DFT results

We ran DFT-r2SCAN on a neutral Pb vacancy in Pb2CoTeO6 in C2/m (30-atom cell) and found that its total magnetization of the cell is 11 μB and its largest local magnetic moment (spin contribution) is 2.864 μB.
When manganese replacing germanium (Mn_Ge) in post-perovskite MgGeO3 (1 in 6) is calculated with optPBE-vdW, the total magnetization of the cell is 3 μB and the largest local magnetic moment (spin contribution) is 2.703 μB.